Computed values

## NbVGe4 [C2/m]
DFT (r2SCAN) results
optical dielectric constant (real part, 633 nm): 10
imaginary part of the relative permittivity at 633 nm: 24

## Lu2Rh3Cd [P-3m1]
DFT (r2SCAN) results
optical dielectric constant (real part, 633 nm): -4.5
imaginary part of the relative permittivity at 633 nm: 16

## NiAsP [Pmn21]
DFT (r2SCAN) results
optical dielectric constant (real part, 633 nm): 12
imaginary part of the relative permittivity at 633 nm: 32

## SnBiP2 [R-3m]
DFT (r2SCAN) results
optical dielectric constant (real part, 633 nm): -27
imaginary part of the relative permittivity at 633 nm: 51